formula & system & functional & ⁶⁹Ga quadrupolar coupling constant C$_Q$ [MHz] & asymmetry parameter η & Voronoi spin population of the atom [electrons] & spin-up minus spin-down s occupation in the atom's PAW sphere [electrons] & p contribution to the site's PAW-sphere spin magnetisation [electrons] & N$_d$↑ − N$_d$↓ in the atom's PAW sphere [electrons] \\
\hline
wurtzite gallium mononitride & Li–Li defect pair (Li$_\text{Ga}$–Li$_\text{i}$), charge +1, spin 1, about Cs symmetry, nucleus: Ga with 4 N at 1.91 to 2.00 Å and 1 Li at 2.48 Å, 2.0 Å from the atom with the most spin & HSE & 28.1 & 0.40 & -0.002 & -0.005 & -0.007 & 0.010 \\